near-interface trivalent germanium (two Ge back bonds, one O back bond), SiO2 on Ge(001), 0.6 Å into the Ge from interface 1, total charge 0, reaction: Ge• + HCl → Ge-Cl + H
functional: r2SCAN+rVV10
remark: one path at one site in one model; a route with other bond changes is lower; the released atom ends up bonded, not free; an end point may not be fully relaxed; may include a change elsewhere in the stack; more than one step, with one saddle converged; the path dips below its start; not checked against measurements
forward barrier: 1.28 eV

the aqueous cleavage of the Si-O bond of Si(OH)3-OGa(OH)2(H2O) (a cluster model of a silicate of Ga) by F⁻, 3 further explicit waters, etchant at 1 mol/L, an alternative to the lowest path found, associative path
functional: PBE0-D3(BJ)/SMD//B3LYP-D4
remark: this method missed its lab check; the metal has fewer neighbors than in many solids, so may react far more easily than its film; the metal may hold too few waters; forms with a further bridge, which can be much lower, were left out
Gibbs energy barrier at 25 °C (largest rise from the reactants or any minimum reached first): 66.8 kJ/mol

sublimation Fe2(C4H14NSi2)4(s) → Fe2(C4H14NSi2)4(g) (C4H14NSi2 has SMILES C[SiH](C)[N-][SiH](C)C), molecular crystal, space group P-1, 1 formula unit per primitive cell
functional: rev-vdW-DF2
remark: this method missed its lab check on differences between like compounds; the crystal's bond lengths may be wrong, to judge by measurements
change in zero-point energy on sublimation: -4.7 kJ/mol

monolayer of MoS2, then modified (S replaced by Cl: 1.4 per nm²), recoil ejection of Mo from the surface, kick along the outward normal to the Mo atom, which has 5 Mo-S and 1 Mo-Cl bonds to the surface and lies 1.77 Å below the highest atom, 1.40 nm² cell at 0 K
functional: r2SCAN molecular dynamics
remark: not checked against measurements; it probably has to squeeze past another atom
threshold recoil energy (at which the Mo leaves as MoCl): 15.3 eV

clean tantalum (110) surface, ordered monolayer of the carboxylic acid C7HF5O2 (R-COOH → RCOO* + ½ H2, R = pentafluorophenyl)
functional: BEEF-vdW on rev-vdW-DF2 geometries
remark: this kind of calculation missed its lab check; at one density or more, a carboxylate has bent over, and binds through its carbon too
packing density with the lowest energy per molecule (out of 3.26, 3.72 and 4.35): 3.26 molecules/nm²

interstitial metal impurity, K, in hydrogenated amorphous Si with 10 at.% H, charge +1, mean over cells
functional: r²SCAN
remark: a learned potential made the glass; a saddle is unconfirmed
strain energy of the glass (at the transition state of migration): 2.02 eV

PH3 adsorbate on a clean TiC(100) substrate, coverage 0.82 per nm², intact
functional: r2SCAN+rVV10
remark: this method missed its lab check; at best metastable, as a reacted form is lower in r2SCAN+rVV10
adsorption energy (negative if bound): -0.70 eV

TaSi2 [P6222], diffusion of interstitial tin
functional: r²SCAN
magnetic moment of Sn (in the lowest state): 0 μB
relaxation volume (in the lowest state): 27.0 Å³
shortest Sn-Si distance (in the lowest state): 2.66 Å
shortest Sn-Ta distance (in the lowest state): 2.71 Å